Simulation summary

Crystal & Space group & Case & Method & Remark & Result \\
\hline
BaRuZn$_2$Ga & P4/mmm & (001) facet, half a plane of BaGa termination above RuZn$_2$ & r²SCAN & - & isotropic part of the surface stress tensor (positive for tension) 1.2 N/m \\
SrRh$_2$F$_{11}$ & I4/mcm & (101) facet, F termination above F and, on the other side, F termination above F and F & r²SCAN & - & average surface formation energy 0.16 J/m2; isotropic part of the mean tensile surface stress 0.4 N/m \\
HgBeSe$_2$ & Pna2$_1$ & missing Hg atom, optimal growth conditions for forming the defect & r2SCAN with HSE06 band edges & further charges may be stable & formation energy in the +2 charge state with the Fermi level at the valence band maximum 1.09 eV; formation energy in the 0 charge state with the Fermi level at the valence band maximum 1.73 eV; formation energy in the -1 charge state with the Fermi level at the valence band maximum 2.14 eV; formation energy in the -2 charge state with the Fermi level at the valence band maximum 2.82 eV \\
Rb$_2$TbScTe$_4$ & P2/m & missing Tb atom & r2SCAN+rVV10 with HSE06 band edges & further charges may be stable; 4f levels left out & transition level (+1/-2) above E$_v$ 0.64 eV; transition level (+1/-2) below E$_c$ 1.08 eV; triple acceptor level (-2/-3) above E$_v$ 0.99 eV; triple acceptor level (-2/-3) below E$_c$ 0.72 eV \\
BaMnBiF & P4/nmm & (100) facet, BaMnBiF termination above BaMnBiF, from the bulk band edges & HSE & - & E$_{vac}$ − E$_{CBM}$ 2.3 eV \\
Hf$_3$GeO$_8$ & I$\bar{4}$2m & missing O atom, lattice site 8i, frac. coords [0.21, 0.21, 0.41] & HSE & - & transition level (+2/0) above E$_v$ 3.00 eV; transition level (+2/0) below E$_c$ 3.39 eV \\
CaTa$_2$O(P$_4$O$_{13}$)(P$_2$O$_7$) & C2/m & missing Ca atom & r2SCAN with HSE06 band edges & further charges may be stable & transition level (+4/+3) above E$_v$ 0.16 eV; transition level (+4/+3) below E$_c$ 4.66 eV; double acceptor level (-1/-2) above E$_v$ 2.73 eV; double acceptor level (-1/-2) below E$_c$ 2.08 eV \\
As$_2$Se$_3$ & C2/m & Ge atom occupying an As lattice site, 4i site at (0.3, 0, 0.86), under the growth conditions most favorable for the defect & r2SCAN+rVV10 with HSE06 band edges & - & midgap formation energy 0.53 eV \\
HfOS & P2$_1$3 & interstitial S & HSE & - & transition level (+2/0) above E$_v$ 0.71 eV; transition level (+2/0) below E$_c$ 3.30 eV; transition level (0/-2) above E$_v$ 3.10 eV; transition level (0/-2) below E$_c$ 0.91 eV \\
CsGdS$_2$ & R$\bar{3}$m & (10$\bar{1}$1) facet, half a plane of Cs termination above S, from the bulk band edges & HSE & - & E$_{vac}$ − E$_{CBM}$ 1.6 eV \\
Sc$_2$ZrN & Immm & (101) facet, Sc termination above ZrN & r²SCAN & - & isotropic part of the surface stress tensor (positive for tension) 0.5 N/m \\
Ca$_4$InGe$_4$ & C2/c & (30$\bar{1}$) facet, Ca termination above Ge & r²SCAN & - & work function Φ 3.5 eV \\
anatase TiO2 & I41/amd & N on O's site next to a vacancy of O & r²SCAN & N_O–v_O(+7) may not be converged; N_O–v_O(+1) is lower with its parts further apart; a level of N_O–v_O may be missing & transition level (+7/+1) above E$_v$ 1.20 eV \\
MgCd3Te4 & I-42m & (110) surface, ending in Cd2Te2 over MgCdTe2, from the bulk band edges & r2SCAN+rVV10 & - & E$_{vac}$ − E$_{CBM}$ 4.1 eV \\
NiSeO$_4$ & Cmcm & (001) facet, half a plane of Ni termination above O & r2SCAN+U & - & E$_{surf}$ 0.8 J/m2 \\
PbGa$_2$PaBr$_8$ & P2/m & - & r2SCAN+rVV10 & - & magnetic polarization J 0.027 T \\
Ba2MgSi2O7 & C2/c & - & r²SCAN & - & d$_{NN}$(Si–O) 1.61 Å; d$_{NN}$(Mg–O) 1.95 Å; d$_{NN}$(Ba–O) 2.70 Å \\
SrCa8Sb6 & R-3 & (0001) surface, ending in 3 Ca over 3 Sb, from the bulk band edges & HSE & - & IP 3.1 eV \\
monoclinic Ga$_2$O$_3$ & - & interstitial O neighboring a Ge atom occupying a Ga lattice site & HSE & shallow levels aren't counted & most positive stable net charge 2 e; minimum stable defect charge q -1 e \\
SrSbS$_2$F & P$\bar{1}$ & O atom occupying a F lattice site, lattice site 2i, frac. coords [0.5, 0.25, 1.0] & r2SCAN+rVV10 with HSE06 band edges & - & number of unpaired electrons in the +2 charge state 1; number of unpaired electrons in the +1 charge state 0.00; number of unpaired electrons in the -1 charge state 0.00 \\
SrRuO3 & Pnma & (100) surface, ending in 2 O over Sr & r²SCAN & - & isotropic part of the surface stress tensor (positive for tension) 0.1 N/m \\
ZnFeSnO4 & Imma & - & r²SCAN & - & magnetization M 0.0 μB per atom \\
SrPtGe3 & I4mm & (101) surface, ending in Sr over Ge and, on the other side, ending in Ge over Ge and Pt & r²SCAN & - & average surface formation energy 0.92 J/m2; isotropic part of the mean tensile surface stress 1.3 N/m \\
CoCrCl$_6$ & C2 & - & r2SCAN+U+rVV10 & - & magnetization M 0.4 μB per atom \\